Relaxed structures from a DFT study of these cases:
- Mo(CO)6 adsorbed on a full inhibitor layer of 3-hexyne (bound by hexyne → C6H9* + ½ H2; 2.8 per nm²) on bare TiN(100)
- the reaction Mo(CO)6 → Mo(CO)5* + CO* at a full inhibitor layer of 3-hexyne (bound by hexyne → C6H9* + ½ H2; 2.8 per nm²) on bare TiN(100)
- Mo(CO)6 adsorbed on a full inhibitor layer of 3-hexyne (bound by hexyne → C6H9* + ½ H2; 2.8 per nm²), less one molecule per cell, on bare TiN(100)

They can include metastable forms and reference structures, such as a clean host or a free molecule. Learned potentials proposed many of the starting structures, and made any amorphous part.

A slab (C24H36N80Ti80), relaxed in r2SCAN+rVV10 with the first 80 atoms held:
220
Lattice="13.3585 0 0 0 13.3585 0 0 0 25" pbc="T T F"
N 0 0 6
N 6.679 0 6
Ti 4.676 0.668 6
Ti 11.355 0.668 6
N 2.672 1.336 6
N 9.351 1.336 6
Ti 0.668 2.004 6
Ti 7.347 2.004 6
N 5.343 2.672 6
N 12.023 2.672 6
Ti 3.34 3.34 6
Ti 10.019 3.34 6
N 1.336 4.008 6
N 8.015 4.008 6
Ti 6.011 4.676 6
Ti 12.691 4.676 6
N 4.008 5.343 6
N 10.687 5.343 6
Ti 2.004 6.011 6
Ti 8.683 6.011 6
N 0 6.679 6
N 6.679 6.679 6
Ti 4.676 7.347 6
Ti 11.355 7.347 6
N 2.672 8.015 6
N 9.351 8.015 6
Ti 0.668 8.683 6
Ti 7.347 8.683 6
N 5.343 9.351 6
N 12.023 9.351 6
Ti 3.34 10.019 6
Ti 10.019 10.019 6
N 1.336 10.687 6
N 8.015 10.687 6
Ti 6.011 11.355 6
Ti 12.691 11.355 6
N 4.008 12.023 6
N 10.687 12.023 6
Ti 2.004 12.691 6
Ti 8.683 12.691 6
Ti 0 0 8.112
Ti 6.679 0 8.112
N 4.676 0.668 8.112
N 11.355 0.668 8.112
Ti 2.672 1.336 8.112
Ti 9.351 1.336 8.112
N 0.668 2.004 8.112
N 7.347 2.004 8.112
Ti 5.343 2.672 8.112
Ti 12.023 2.672 8.112
N 3.34 3.34 8.112
N 10.019 3.34 8.112
Ti 1.336 4.008 8.112
Ti 8.015 4.008 8.112
N 6.011 4.676 8.112
N 12.691 4.676 8.112
Ti 4.008 5.343 8.112
Ti 10.687 5.343 8.112
N 2.004 6.011 8.112
N 8.683 6.011 8.112
Ti 0 6.679 8.112
Ti 6.679 6.679 8.112
N 4.676 7.347 8.112
N 11.355 7.347 8.112
Ti 2.672 8.015 8.112
Ti 9.351 8.015 8.112
N 0.668 8.683 8.112
N 7.347 8.683 8.112
Ti 5.343 9.351 8.112
Ti 12.023 9.351 8.112
N 3.34 10.019 8.112
N 10.019 10.019 8.112
Ti 1.336 10.687 8.112
Ti 8.015 10.687 8.112
N 6.011 11.355 8.112
N 12.691 11.355 8.112
Ti 4.008 12.023 8.112
Ti 10.687 12.023 8.112
N 2.004 12.691 8.112
N 8.683 12.691 8.112
N 6.679 -0.001 10.241
N 13.348 0.003 10.242
Ti 4.697 0.657 10.219
Ti 11.334 0.695 10.24
N 2.672 1.339 10.237
Ti 0.642 2.008 10.224
Ti 7.37 1.99 10.219
N 5.351 2.673 10.238
N 12.023 2.67 10.246
Ti 10.044 3.334 10.245
Ti 3.345 3.355 10.216
N 1.333 4.008 10.239
N 8.019 4.01 10.249
Ti 5.991 4.701 10.228
Ti 12.669 4.666 10.217
N 4.006 5.346 10.245
Ti 2.032 6.006 10.236
N 0.009 6.676 10.235
Ti 4.693 7.341 10.239
Ti 11.353 7.332 10.228
N 2.677 8.016 10.246
N 9.342 8.013 10.249
Ti 0.666 8.69 10.216
Ti 7.318 8.68 10.241
N 5.343 9.353 10.246
N 12.015 9.35 10.236
Ti 3.366 10.011 10.229
Ti 9.995 10.017 10.231
N 1.343 10.686 10.237
Ti 6.036 11.353 10.23
Ti 12.691 11.358 10.217
N 4.013 12.022 10.239
N 10.68 12.027 10.248
Ti 1.999 12.689 10.217
Ti 8.664 12.698 10.238
N 9.35 1.337 10.259
N 10.683 5.342 10.261
Ti 8.687 6.013 10.256
N 6.686 6.677 10.263
N 8.016 10.681 10.255
Ti 2.671 1.333 12.218
Ti 5.342 2.67 12.222
Ti 1.334 4.008 12.229
Ti 8.029 4.018 12.243
Ti 0.008 6.695 12.232
Ti 2.68 8.015 12.238
Ti 9.348 8.005 12.248
Ti 12.024 9.353 12.221
Ti 1.334 10.688 12.228
Ti 4.002 12.029 12.229
Ti 10.687 12.021 12.233
Ti 0.003 13.356 12.234
N 4.658 0.673 12.349
N 7.331 2.027 12.29
N 10.008 3.338 12.346
N 6.023 4.649 12.32
N 12.722 4.691 12.281
N 4.665 7.373 12.332
N 7.353 8.662 12.325
N 6.005 11.382 12.301
N 8.693 12.671 12.345
Ti 6.671 0.004 12.369
N 11.353 0.654 12.388
Ti 9.321 1.323 12.39
N 0.681 1.997 12.357
Ti 12.022 2.661 12.395
N 3.333 3.322 12.357
Ti 3.998 5.315 12.411
Ti 10.728 5.335 12.358
N 1.998 6.015 12.378
N 8.69 6.005 12.394
Ti 6.638 6.663 12.373
N 11.361 7.359 12.359
N 0.669 8.689 12.384
Ti 5.341 9.381 12.4
N 3.326 10.028 12.37
N 10.03 10.014 12.36
Ti 8.008 10.678 12.356
N 12.689 11.354 12.386
N 2.001 12.692 12.39
C 6.586 0.11 14.643
C 12.161 2.847 14.627
C 4.079 5.322 14.632
H 13.289 6.241 14.643
C 5.471 9.651 14.629
C 7.72 0.629 14.817
C 8.86 1.39 14.776
H 7.691 3.192 14.759
C 5.183 5.921 14.85
H 8.801 8.352 14.801
C 6.666 10.05 14.829
C 7.982 10.365 14.839
H 9.453 3.476 14.862
C 11.749 4.029 14.862
C 11.342 5.319 14.893
C 6.386 6.535 14.885
H 11.956 7.399 14.903
H 6.36 7.625 14.854
H 4.734 12.425 14.863
H 4.291 1.558 14.999
H 8.44 5.833 14.995
H 10.016 9.638 14.984
H 8.241 11.409 15.022
H 9.786 0.929 15.124
H 0.34 1.537 15.22
C 8.637 2.835 15.188
H 10.324 5.515 15.23
H 2.055 5.566 15.184
C 12.344 6.419 15.182
H 12.108 0.831 15.272
H 2.641 3.932 15.332
H 3.891 8.396 15.262
C 9.007 9.329 15.262
H 3.557 10.103 15.401
C 5.387 13.093 15.44
C 12.66 1.75 15.507
C 2.922 4.98 15.513
C 7.559 5.937 15.631
C 4.343 9.352 15.562
C 4.598 0.973 15.872
H 7.311 4.956 16.031
H 12.625 6.455 16.241
H 8.535 2.952 16.274
H 8.993 9.157 16.344
H 5.688 12.515 16.32
H 3.7 0.688 16.425
H 5.208 1.62 16.504
H 7.836 6.576 16.475
C 12.577 2.046 17.001
C 3.171 5.205 17.001
C 4.735 9.293 17.034
H 13.163 2.935 17.246
H 3.412 6.253 17.193
H 5.469 8.501 17.196
H 11.543 2.238 17.295
H 4.015 4.603 17.343
H 5.183 10.236 17.352
H 12.954 1.211 17.595
H 2.295 4.937 17.596
H 3.869 9.092 17.669

A slab (C30H36MoN80O6Ti80), relaxed in r2SCAN+rVV10 with the first 80 atoms held:
233
Lattice="13.3585 0 0 0 13.3585 0 0 0 27.5" pbc="T T F"
N 0 0 6
N 6.679 0 6
Ti 4.676 0.668 6
Ti 11.355 0.668 6
N 2.672 1.336 6
N 9.351 1.336 6
Ti 0.668 2.004 6
Ti 7.347 2.004 6
N 5.343 2.672 6
N 12.023 2.672 6
Ti 3.34 3.34 6
Ti 10.019 3.34 6
N 1.336 4.008 6
N 8.015 4.008 6
Ti 6.011 4.676 6
Ti 12.691 4.676 6
N 4.008 5.343 6
N 10.687 5.343 6
Ti 2.004 6.011 6
Ti 8.683 6.011 6
N 0 6.679 6
N 6.679 6.679 6
Ti 4.676 7.347 6
Ti 11.355 7.347 6
N 2.672 8.015 6
N 9.351 8.015 6
Ti 0.668 8.683 6
Ti 7.347 8.683 6
N 5.343 9.351 6
N 12.023 9.351 6
Ti 3.34 10.019 6
Ti 10.019 10.019 6
N 1.336 10.687 6
N 8.015 10.687 6
Ti 6.011 11.355 6
Ti 12.691 11.355 6
N 4.008 12.023 6
N 10.687 12.023 6
Ti 2.004 12.691 6
Ti 8.683 12.691 6
Ti 0 0 8.112
Ti 6.679 0 8.112
N 4.676 0.668 8.112
N 11.355 0.668 8.112
Ti 2.672 1.336 8.112
Ti 9.351 1.336 8.112
N 0.668 2.004 8.112
N 7.347 2.004 8.112
Ti 5.343 2.672 8.112
Ti 12.023 2.672 8.112
N 3.34 3.34 8.112
N 10.019 3.34 8.112
Ti 1.336 4.008 8.112
Ti 8.015 4.008 8.112
N 6.011 4.676 8.112
N 12.691 4.676 8.112
Ti 4.008 5.343 8.112
Ti 10.687 5.343 8.112
N 2.004 6.011 8.112
N 8.683 6.011 8.112
Ti 0 6.679 8.112
Ti 6.679 6.679 8.112
N 4.676 7.347 8.112
N 11.355 7.347 8.112
Ti 2.672 8.015 8.112
Ti 9.351 8.015 8.112
N 0.668 8.683 8.112
N 7.347 8.683 8.112
Ti 5.343 9.351 8.112
Ti 12.023 9.351 8.112
N 3.34 10.019 8.112
N 10.019 10.019 8.112
Ti 1.336 10.687 8.112
Ti 8.015 10.687 8.112
N 6.011 11.355 8.112
N 12.691 11.355 8.112
Ti 4.008 12.023 8.112
Ti 10.687 12.023 8.112
N 2.004 12.691 8.112
N 8.683 12.691 8.112
N 6.684 -0.001 10.242
Ti 4.69 0.659 10.214
N 2.669 1.339 10.237
Ti 0.639 2.01 10.223
Ti 7.367 1.985 10.219
N 5.351 2.673 10.237
N 12.022 2.665 10.246
Ti 10.048 3.336 10.243
Ti 3.346 3.353 10.217
N 1.333 4.008 10.238
N 8.018 4.006 10.249
Ti 5.993 4.702 10.229
Ti 12.671 4.676 10.214
N 4.006 5.345 10.247
Ti 2.03 6.005 10.236
Ti 8.683 6.005 10.25
N 0.008 6.68 10.236
Ti 4.693 7.338 10.238
Ti 11.348 7.33 10.228
N 2.677 8.015 10.244
Ti 0.666 8.689 10.215
Ti 7.32 8.677 10.239
N 5.345 9.353 10.245
N 12.014 9.351 10.245
Ti 3.372 10.01 10.221
N 1.337 10.687 10.237
Ti 6.039 11.36 10.228
Ti 12.66 11.37 10.239
N 4.013 12.021 10.236
N 10.678 12.028 10.221
Ti 2 12.688 10.216
N 13.348 0.003 10.25
Ti 11.325 0.662 10.271
N 9.351 1.336 10.268
N 10.682 5.343 10.259
N 6.686 6.677 10.262
N 9.344 8.018 10.251
Ti 10.005 10.049 10.257
N 8.018 10.682 10.262
Ti 8.695 12.687 10.27
Ti 0.015 0.003 12.243
Ti 2.67 1.335 12.219
Ti 5.34 2.665 12.222
Ti 1.333 4.01 12.228
Ti 8.026 4.019 12.247
Ti 0.01 6.695 12.235
Ti 2.679 8.015 12.236
Ti 9.346 8.006 12.25
Ti 12.029 9.343 12.231
Ti 1.334 10.686 12.225
Ti 4.002 12.032 12.226
N 4.657 0.673 12.346
N 7.329 2.026 12.286
N 10.009 3.341 12.337
N 6.021 4.648 12.32
N 12.722 4.693 12.277
N 4.664 7.372 12.328
N 7.346 8.658 12.319
N 10.016 9.978 12.348
N 6.003 11.383 12.299
N 8.656 12.683 12.337
Ti 6.679 0.001 12.386
N 11.368 0.697 12.372
Ti 9.317 1.334 12.395
N 0.68 1.999 12.354
Ti 12.021 2.662 12.399
N 3.332 3.321 12.356
Ti 4.002 5.314 12.413
Ti 10.727 5.339 12.364
N 1.999 6.015 12.375
N 8.688 6.003 12.393
Ti 6.637 6.661 12.383
N 11.36 7.356 12.356
N 0.672 8.687 12.384
Ti 5.337 9.379 12.391
N 3.327 10.028 12.356
Ti 7.996 10.674 12.375
N 12.727 11.342 12.361
Ti 10.695 12.018 12.379
N 2.004 12.692 12.39
C 10.695 12.065 14.451
C 6.628 0.12 14.648
C 12.128 2.843 14.637
C 4.073 5.303 14.635
H 13.278 6.217 14.642
C 5.388 9.657 14.628
H 7.577 3.22 14.721
H 8.683 8.3 14.718
C 7.752 0.667 14.832
C 8.849 1.486 14.785
H 9.329 3.601 14.755
C 5.161 5.932 14.836
H 6.309 7.651 14.832
C 6.586 10.034 14.813
C 7.913 10.327 14.793
C 11.708 4.021 14.853
C 11.308 5.32 14.855
C 6.359 6.563 14.858
H 11.955 7.392 14.901
H 4.773 12.445 14.906
H 12.591 0.785 14.98
H 1.375 2.125 15.033
H 1.991 5.03 14.982
H 9.928 9.546 14.973
H 8.179 11.36 15.021
H 9.804 1.103 15.14
H 4.35 1.577 15.053
C 8.555 2.934 15.131
H 8.442 5.976 15.082
H 10.302 5.522 15.224
C 12.327 6.401 15.169
H 3.784 8.404 15.191
C 8.904 9.256 15.214
H 3.452 10.112 15.333
C 12.656 1.746 15.508
C 2.941 4.891 15.516
C 4.228 9.356 15.516
C 5.442 13.106 15.472
O 10.677 12.128 15.613
H 3.023 3.809 15.672
C 7.515 5.998 15.658
C 4.674 0.991 15.92
C 0.745 2.004 15.92
H 7.301 4.989 15.998
H 8.488 3.093 16.213
H 12.59 6.423 16.231
H 8.856 9.045 16.288
H 5.759 12.525 16.344
H 12.034 1.643 16.404
H 3.787 0.716 16.495
H 1.138 1.178 16.514
H 5.304 1.634 16.537
H 0.817 2.921 16.506
H 7.696 6.612 16.546
H 2.758 6.684 16.72
C 2.885 5.609 16.86
C 4.57 9.286 17
H 5.303 8.497 17.182
H 5 10.228 17.342
H 3.812 5.455 17.416
H 2.055 5.244 17.47
H 3.683 9.072 17.6
O 11.383 8.964 17.85
C 11.08 10.069 17.821
C 8.567 11.562 17.891
Mo 10.559 12.046 17.868
C 10.018 0.66 18.026
O 7.459 11.306 18.03
C 12.532 12.541 18.052
O 9.712 1.749 18.206
O 0.274 12.799 18.241
C 10.497 11.937 19.821
O 10.459 11.866 20.969

A slab (C30H36MoN80O6Ti80), relaxed in r2SCAN+rVV10 with the first 80 atoms held:
233
Lattice="13.3585 0 0 0 13.3585 0 0 0 27.5" pbc="T T F"
N 0 0 6
N 6.679 0 6
Ti 4.676 0.668 6
Ti 11.355 0.668 6
N 2.672 1.336 6
N 9.351 1.336 6
Ti 0.668 2.004 6
Ti 7.347 2.004 6
N 5.343 2.672 6
N 12.023 2.672 6
Ti 3.34 3.34 6
Ti 10.019 3.34 6
N 1.336 4.008 6
N 8.015 4.008 6
Ti 6.011 4.676 6
Ti 12.691 4.676 6
N 4.008 5.343 6
N 10.687 5.343 6
Ti 2.004 6.011 6
Ti 8.683 6.011 6
N 0 6.679 6
N 6.679 6.679 6
Ti 4.676 7.347 6
Ti 11.355 7.347 6
N 2.672 8.015 6
N 9.351 8.015 6
Ti 0.668 8.683 6
Ti 7.347 8.683 6
N 5.343 9.351 6
N 12.023 9.351 6
Ti 3.34 10.019 6
Ti 10.019 10.019 6
N 1.336 10.687 6
N 8.015 10.687 6
Ti 6.011 11.355 6
Ti 12.691 11.355 6
N 4.008 12.023 6
N 10.687 12.023 6
Ti 2.004 12.691 6
Ti 8.683 12.691 6
Ti 0 0 8.112
Ti 6.679 0 8.112
N 4.676 0.668 8.112
N 11.355 0.668 8.112
Ti 2.672 1.336 8.112
Ti 9.351 1.336 8.112
N 0.668 2.004 8.112
N 7.347 2.004 8.112
Ti 5.343 2.672 8.112
Ti 12.023 2.672 8.112
N 3.34 3.34 8.112
N 10.019 3.34 8.112
Ti 1.336 4.008 8.112
Ti 8.015 4.008 8.112
N 6.011 4.676 8.112
N 12.691 4.676 8.112
Ti 4.008 5.343 8.112
Ti 10.687 5.343 8.112
N 2.004 6.011 8.112
N 8.683 6.011 8.112
Ti 0 6.679 8.112
Ti 6.679 6.679 8.112
N 4.676 7.347 8.112
N 11.355 7.347 8.112
Ti 2.672 8.015 8.112
Ti 9.351 8.015 8.112
N 0.668 8.683 8.112
N 7.347 8.683 8.112
Ti 5.343 9.351 8.112
Ti 12.023 9.351 8.112
N 3.34 10.019 8.112
N 10.019 10.019 8.112
Ti 1.336 10.687 8.112
Ti 8.015 10.687 8.112
N 6.011 11.355 8.112
N 12.691 11.355 8.112
Ti 4.008 12.023 8.112
Ti 10.687 12.023 8.112
N 2.004 12.691 8.112
N 8.683 12.691 8.112
Ti 4.693 0.658 10.216
N 2.67 1.339 10.238
Ti 0.641 2.01 10.222
Ti 7.366 1.985 10.221
N 5.351 2.673 10.238
N 12.022 2.665 10.246
Ti 10.047 3.337 10.244
Ti 3.347 3.354 10.217
N 1.334 4.009 10.238
N 8.017 4.005 10.25
Ti 5.991 4.702 10.23
Ti 12.669 4.674 10.212
N 4.006 5.346 10.247
Ti 2.032 6.007 10.236
Ti 8.683 6.005 10.25
N 0.009 6.679 10.234
Ti 4.691 7.341 10.242
Ti 11.347 7.328 10.226
N 2.677 8.016 10.247
N 9.342 8.016 10.25
Ti 0.668 8.69 10.211
Ti 7.316 8.676 10.241
N 5.346 9.353 10.248
N 12.014 9.351 10.245
Ti 3.375 10.007 10.225
N 1.339 10.687 10.239
Ti 6.036 11.359 10.231
Ti 12.659 11.372 10.25
N 4.013 12.021 10.239
N 10.678 12.029 10.22
Ti 2.002 12.688 10.215
N 6.685 13.356 10.243
N 13.349 0.003 10.251
Ti 11.326 0.667 10.264
N 9.351 1.336 10.265
N 10.681 5.341 10.258
N 6.684 6.676 10.263
Ti 10.004 10.046 10.252
N 8.016 10.681 10.26
Ti 8.691 12.689 10.26
Ti 0.017 0.009 12.244
Ti 2.674 1.335 12.221
Ti 5.342 2.667 12.225
Ti 1.332 4.01 12.228
Ti 8.027 4.017 12.245
Ti 0.009 6.695 12.231
Ti 2.674 8.017 12.247
Ti 9.345 8.001 12.249
Ti 12.026 9.339 12.229
Ti 1.334 10.686 12.229
Ti 4.001 12.03 12.232
N 7.331 2.025 12.293
N 10.008 3.338 12.343
N 6.019 4.647 12.324
N 12.721 4.693 12.273
N 4.664 7.375 12.332
N 7.348 8.658 12.32
N 10.01 9.976 12.332
N 6.005 11.383 12.298
N 8.672 12.676 12.338
Ti 6.673 0 12.393
N 4.66 0.672 12.352
N 11.362 0.695 12.369
Ti 9.317 1.328 12.388
N 0.684 2.001 12.353
Ti 12.019 2.66 12.396
N 3.333 3.324 12.357
Ti 3.995 5.315 12.415
Ti 10.727 5.334 12.368
N 1.996 6.016 12.373
N 8.686 6.001 12.392
Ti 6.634 6.66 12.383
N 11.359 7.354 12.356
N 0.667 8.686 12.356
Ti 5.339 9.382 12.418
N 3.328 10.028 12.371
Ti 8.006 10.674 12.357
N 12.735 11.341 12.352
Ti 10.71 12.014 12.371
N 2.005 12.694 12.377
C 11.17 11.753 14.37
C 6.648 0.107 14.638
C 12.202 2.841 14.632
C 4.04 5.344 14.634
H 13.231 6.244 14.618
C 5.512 9.683 14.627
C 7.791 0.619 14.815
C 8.906 1.406 14.787
H 7.668 3.159 14.787
H 9.419 3.515 14.8
C 11.74 4.004 14.844
C 11.294 5.29 14.848
C 5.148 5.937 14.839
H 6.346 7.625 14.84
H 8.696 8.245 14.759
C 6.719 10.06 14.815
C 8.045 10.312 14.831
C 6.362 6.534 14.865
H 11.885 7.378 14.914
H 10.024 9.427 14.886
H 0.358 1.427 15.004
H 8.415 5.836 15.036
H 8.369 11.336 15.018
H 4.741 12.547 14.981
H 9.856 0.976 15.105
H 4.466 1.69 15.125
H 2.001 5.578 15.124
C 8.646 2.85 15.177
H 10.289 5.456 15.236
C 12.285 6.392 15.162
C 9.006 9.2 15.207
O 1.381 8.339 15.322
H 3.958 8.438 15.338
H 2.612 3.958 15.357
O 11.662 11.451 15.387
H 12.124 0.902 15.48
C 12.793 1.772 15.487
C 2.867 5.019 15.499
H 3.638 10.141 15.496
C 5.477 13.163 15.512
C 7.51 5.922 15.641
C 4.429 9.388 15.616
O 2.047 12.748 15.72
C 0.77 9.214 15.755
C 4.819 1.104 15.982
H 7.249 4.932 16.006
C 1.242 12.027 16.11
H 12.571 6.402 16.22
H 8.595 2.986 16.263
H 9.029 9.026 16.288
H 5.796 12.57 16.375
H 5.536 1.718 16.53
H 7.754 6.54 16.51
H 3.963 0.902 16.626
Mo 13.247 10.689 16.846
C 13.091 2.202 16.92
H 0.397 3.068 16.923
C 3.074 5.318 16.98
H 3.296 6.377 17.127
C 4.897 9.327 17.065
H 5.654 8.548 17.182
H 12.173 2.482 17.44
H 3.913 4.742 17.376
H 5.344 10.276 17.369
H 0.214 1.401 17.483
H 2.183 5.071 17.562
C 11.931 9.286 17.567
H 4.071 9.107 17.743
O 11.252 8.471 17.996
C 1.177 10.154 18.209
C 12.553 12.048 18.229
O 1.923 9.837 19.028
O 12.243 12.748 19.077

A slab (C24H36N80Ti80), relaxed in r2SCAN+rVV10 with the first 80 atoms held:
220
Lattice="13.3585 0 0 0 13.3585 0 0 0 25" pbc="T T F"
N 0 0 6
N 6.679 0 6
Ti 4.676 0.668 6
Ti 11.355 0.668 6
N 2.672 1.336 6
N 9.351 1.336 6
Ti 0.668 2.004 6
Ti 7.347 2.004 6
N 5.343 2.672 6
N 12.023 2.672 6
Ti 3.34 3.34 6
Ti 10.019 3.34 6
N 1.336 4.008 6
N 8.015 4.008 6
Ti 6.011 4.676 6
Ti 12.691 4.676 6
N 4.008 5.343 6
N 10.687 5.343 6
Ti 2.004 6.011 6
Ti 8.683 6.011 6
N 0 6.679 6
N 6.679 6.679 6
Ti 4.676 7.347 6
Ti 11.355 7.347 6
N 2.672 8.015 6
N 9.351 8.015 6
Ti 0.668 8.683 6
Ti 7.347 8.683 6
N 5.343 9.351 6
N 12.023 9.351 6
Ti 3.34 10.019 6
Ti 10.019 10.019 6
N 1.336 10.687 6
N 8.015 10.687 6
Ti 6.011 11.355 6
Ti 12.691 11.355 6
N 4.008 12.023 6
N 10.687 12.023 6
Ti 2.004 12.691 6
Ti 8.683 12.691 6
Ti 0 0 8.112
Ti 6.679 0 8.112
N 4.676 0.668 8.112
N 11.355 0.668 8.112
Ti 2.672 1.336 8.112
Ti 9.351 1.336 8.112
N 0.668 2.004 8.112
N 7.347 2.004 8.112
Ti 5.343 2.672 8.112
Ti 12.023 2.672 8.112
N 3.34 3.34 8.112
N 10.019 3.34 8.112
Ti 1.336 4.008 8.112
Ti 8.015 4.008 8.112
N 6.011 4.676 8.112
N 12.691 4.676 8.112
Ti 4.008 5.343 8.112
Ti 10.687 5.343 8.112
N 2.004 6.011 8.112
N 8.683 6.011 8.112
Ti 0 6.679 8.112
Ti 6.679 6.679 8.112
N 4.676 7.347 8.112
N 11.355 7.347 8.112
Ti 2.672 8.015 8.112
Ti 9.351 8.015 8.112
N 0.668 8.683 8.112
N 7.347 8.683 8.112
Ti 5.343 9.351 8.112
Ti 12.023 9.351 8.112
N 3.34 10.019 8.112
N 10.019 10.019 8.112
Ti 1.336 10.687 8.112
Ti 8.015 10.687 8.112
N 6.011 11.355 8.112
N 12.691 11.355 8.112
Ti 4.008 12.023 8.112
Ti 10.687 12.023 8.112
N 2.004 12.691 8.112
N 8.683 12.691 8.112
N 6.679 -0.001 10.242
N 13.348 0.003 10.242
Ti 4.698 0.657 10.219
Ti 11.334 0.695 10.24
N 2.672 1.339 10.237
Ti 0.642 2.008 10.224
Ti 7.37 1.99 10.219
N 5.35 2.673 10.238
N 12.023 2.67 10.246
Ti 10.044 3.334 10.246
Ti 3.345 3.355 10.216
N 1.333 4.008 10.239
N 8.019 4.01 10.249
Ti 5.99 4.701 10.228
Ti 12.668 4.667 10.217
N 4.006 5.346 10.245
Ti 2.031 6.006 10.236
N 0.009 6.676 10.235
Ti 4.693 7.341 10.239
Ti 11.352 7.331 10.228
N 2.677 8.016 10.246
N 9.342 8.013 10.249
Ti 0.666 8.69 10.216
Ti 7.318 8.68 10.241
N 5.343 9.353 10.246
N 12.015 9.35 10.236
Ti 3.366 10.011 10.229
Ti 9.995 10.017 10.231
N 1.343 10.686 10.237
Ti 6.036 11.353 10.23
Ti 12.691 11.358 10.217
N 4.013 12.022 10.239
N 10.68 12.027 10.248
Ti 1.998 12.689 10.217
Ti 8.664 12.698 10.237
N 9.35 1.337 10.259
N 10.683 5.342 10.261
Ti 8.687 6.012 10.256
N 6.686 6.677 10.263
N 8.016 10.681 10.254
Ti 2.672 1.333 12.218
Ti 5.342 2.67 12.223
Ti 1.333 4.008 12.228
Ti 8.029 4.018 12.243
Ti 0.008 6.696 12.232
Ti 2.68 8.016 12.238
Ti 9.348 8.005 12.248
Ti 12.024 9.353 12.221
Ti 1.334 10.688 12.228
Ti 4.002 12.029 12.229
Ti 10.687 12.021 12.233
Ti 0.003 13.357 12.234
N 4.658 0.673 12.349
N 7.331 2.027 12.291
N 10.008 3.338 12.346
N 6.022 4.65 12.321
N 12.722 4.691 12.28
N 4.665 7.373 12.332
N 7.353 8.662 12.325
N 6.005 11.382 12.301
N 8.694 12.671 12.344
Ti 6.671 0.004 12.369
N 11.353 0.655 12.388
Ti 9.321 1.323 12.391
N 0.681 1.996 12.357
Ti 12.022 2.662 12.395
N 3.333 3.322 12.358
Ti 3.998 5.315 12.411
Ti 10.729 5.336 12.359
N 1.997 6.015 12.378
N 8.69 6.005 12.394
Ti 6.638 6.664 12.372
N 11.36 7.359 12.358
N 0.669 8.689 12.384
Ti 5.341 9.38 12.401
N 3.326 10.028 12.37
N 10.03 10.014 12.359
Ti 8.008 10.678 12.355
N 12.689 11.354 12.386
N 2.001 12.692 12.39
C 6.588 0.107 14.645
C 12.157 2.852 14.626
C 4.078 5.333 14.632
H 13.286 6.246 14.649
C 5.471 9.651 14.628
C 7.724 0.621 14.818
C 8.865 1.382 14.776
H 7.697 3.185 14.755
H 8.795 8.345 14.8
C 6.666 10.049 14.831
C 7.983 10.36 14.841
H 9.458 3.467 14.879
C 11.745 4.034 14.859
C 11.336 5.325 14.885
C 5.186 5.925 14.851
C 6.391 6.533 14.889
H 11.951 7.404 14.9
H 6.372 7.622 14.858
H 4.726 12.442 14.868
H 4.316 1.579 15.02
H 8.433 5.794 14.985
H 10.015 9.626 14.979
H 8.245 11.403 15.028
H 9.79 0.922 15.128
H 12.145 0.821 15.23
C 8.638 2.827 15.193
H 10.319 5.519 15.225
H 2.056 5.59 15.187
C 12.337 6.424 15.181
H 0.352 1.585 15.274
H 2.632 3.953 15.334
H 3.891 8.397 15.264
C 9.006 9.32 15.261
H 3.553 10.103 15.39
C 5.39 13.098 15.446
C 12.651 1.755 15.51
C 2.92 4.999 15.515
C 7.562 5.924 15.63
C 4.34 9.356 15.559
C 4.621 0.986 15.888
H 7.301 4.954 16.048
H 12.61 6.46 16.242
H 8.524 2.938 16.278
H 8.995 9.148 16.343
H 5.69 12.512 16.321
H 3.723 0.712 16.447
H 5.244 1.622 16.518
H 7.862 6.571 16.459
C 12.478 2.017 17.003
C 3.172 5.223 17.002
C 4.725 9.307 17.033
H 11.423 2.163 17.244
H 3.416 6.271 17.194
H 5.46 8.518 17.204
H 13.014 2.923 17.295
H 4.016 4.62 17.343
H 5.171 10.253 17.348
H 12.857 1.185 17.601
H 2.297 4.958 17.598
H 3.857 9.109 17.666
